DFT results

Crystal; Space group; Functional; Result
Ni3S2; R32; r2SCAN, from the optical spectrum; plasma frequency of the conduction electrons 3.18 eV
MgGa2Br8; C2/m; Slack's formula on r2SCAN+rVV10's elastic constants; lattice thermal conductivity at room temperature from the Slack model 0.3 W/m·K
SnICl; Pnma; r2SCAN+rVV10; calculated E_P at the smallest direct gap 0.43 eV
rock-salt ZrB; -; r2SCAN; E_form -0.44 eV/atom